With r2SCAN, we obtain for the 197Au Mössbauer spectrum of hexagonal AuLaO$_2$ (space group P6$_3$/mmc, no. 194) an electric quadrupole splitting at the gold nucleus of -4.68 mm/s, an electric field gradient V$_{zz}$ at Au of -44.2 ×10²¹ V/m² and an EFG asymmetry parameter η at the Au site of 0.00. With r2SCAN, we obtain for the 193Ir Mössbauer spectrum of orthorhombic IrLa$_3$Si$_2$ (space group Pnma, no. 62) an electric quadrupole splitting at the iridium nucleus of 8.42 mm/s, an electric field gradient V$_{zz}$ at Ir of 54.1 ×10²¹ V/m² and an EFG asymmetry parameter η at the Ir site of 0.25.